{"formula": "RuFe2Pd", "sg": "P4/mmm", "case": "+1.5% biaxial strain in the (100) plane, other dimensions held", "xc": "DFT-PBEsol", "remark": "not the ground state", "electronic DOS in a window of about ±0.2 eV centered on the Fermi energy [states/eV per atom]": 1.575, "spin polarisation near the Fermi level [%]": -27.98, "largest atomic spin magnetic moment [Bohr magnetons]": 2.901, "strain energy [meV per atom]": 6.163, "mean in-plane stress (negative in compression) [GPa]": 5.199}
{"formula": "VOs2Al", "sg": "Fm-3m", "xc": "DFT (LDA)", "electronic DOS in a window of about ±0.2 eV centered on the Fermi energy [states/eV per atom]": 0.291, "average v_F [10⁵ m/s]": 3.577}
{"formula": "Pd3Zn", "sg": "R-3m", "case": "on the lattice of Cu3Zn", "xc": "DFT (LDA)", "electronic DOS in a window of about ±0.2 eV centered on the Fermi energy [states/eV per atom]": 0.653, "average v_F [10⁵ m/s]": 5.062}
{"formula": "breithauptite (NiSb)", "sg": "P63/mmc", "case": "+2% uniaxial strain along [0001], other dimensions held", "xc": "LAK", "electronic DOS in a window of about ±0.2 eV centered on the Fermi energy [states/eV per atom]": 0.462, "average v_F [10⁵ m/s]": 6.537, "strain energy [meV per atom]": 3.502, "stress along the uniaxial loading direction (positive for tension) [GPa]": 2.996}
{"formula": "Pb2BiVO6", "sg": "P4/mmm", "xc": "DFT-PBEsol", "remark": "not the ground state", "electronic DOS in a window of about ±0.2 eV centered on the Fermi energy [states/eV per atom]": 0.198, "spin polarisation near the Fermi level [%]": 71.22, "largest atomic spin magnetic moment [Bohr magnetons]": 0.926}
{"formula": "Re2Zn", "sg": "I4/mmm", "xc": "SCAN", "electronic DOS in a window of about ±0.2 eV centered on the Fermi energy [states/eV per atom]": 0.355, "average v_F [10⁵ m/s]": 5.300}
{"formula": "Ti3Co3GeSi2", "sg": "P-62m", "case": "at 12 GPa", "xc": "WC", "electronic DOS in a window of about ±0.2 eV centered on the Fermi energy [states/eV per atom]": 0.693}
{"formula": "Tl", "sg": "P63/mmc", "xc": "LAK", "electronic DOS in a window of about ±0.2 eV centered on the Fermi energy [states/eV per atom]": 0.558}
{"formula": "Cu3Au-type PtCu3", "xc": "DFT-PBE", "electronic DOS in a window of about ±0.2 eV centered on the Fermi energy [states/eV per atom]": 0.437}
{"formula": "gamma-TiAl", "xc": "DFT (r2SCAN)", "electronic DOS in a window of about ±0.2 eV centered on the Fermi energy [states/eV per atom]": 0.788, "average v_F [10⁵ m/s]": 4.126}
{"formula": "Sc2Bi2As3Br3", "sg": "C2/m", "xc": "DFT (LDA)", "electronic DOS in a window of about ±0.2 eV centered on the Fermi energy [states/eV per atom]": 0.156}
{"formula": "PbSi2C2Sn", "sg": "P3m1", "xc": "rev-vdW-DF2", "electronic DOS in a window of about ±0.2 eV centered on the Fermi energy [states/eV per atom]": 0.294}
{"formula": "CdCu3O4", "sg": "Pm", "xc": "DFT-PBEsol", "electronic DOS in a window of about ±0.2 eV centered on the Fermi energy [states/eV per atom]": 0.700}
{"formula": "KInOSe", "sg": "Pmm2", "case": "+2.4% uniaxial strain along [100]", "xc": "LAK", "electronic DOS in a window of about ±0.2 eV centered on the Fermi energy [states/eV per atom]": 0.050}
{"formula": "MoGeSi", "sg": "Cmcm", "case": "+1% biaxial strain in the (010) plane", "xc": "r2SCAN+rVV10", "remark": "doubtful", "electronic DOS in a window of about ±0.2 eV centered on the Fermi energy [states/eV per atom]": 0.091}
{"formula": "Zr3Ag", "sg": "Pm-3m", "case": "-0.5% biaxial strain in the (001) plane", "xc": "AM05", "electronic DOS in a window of about ±0.2 eV centered on the Fermi energy [states/eV per atom]": 1.302, "average v_F [10⁵ m/s]": 2.824, "strain energy [meV per atom]": 0.255, "mean in-plane stress (negative in compression) [GPa]": -0.512}